DFT results

With r²SCAN+rVV10, we obtain for adsorbed GeH₄ on rutile TiO₂(110) after chlorination to 2.6 terminal plus 2.6 bridging Cl per nm² (not dissociated, surface concentration 0.87E14 cm-2) (remark: at best metastable, as a reacted form is lower in r2SCAN+rVV10) a length of the shortest adsorbate-to-surface H-Ti bond of 2.20 Å and a largest Δd(Ge-H) on adsorption of 0.027 Å.